ordered Sn0.5Si0.5C (I-42d), (110) facet, 5.0-Å-thick slab
functional: rev-vdW-DF2
remark: doubtful: it includes the strain energy of another functional's geometry
surface formation energy: 2.2 J/m²

L12 Fe3Ge, point defect As_Ge, 12.5% As substitution
functional: PBEsol
DOS within ~0.4 eV of E_F: 0.886 states/eV per atom
near-E_F spin polarization: -47.34 %
total magnetic moment per cell: 50.53 μB
maximum spin magnetic moment on a single atom: 2.162 μB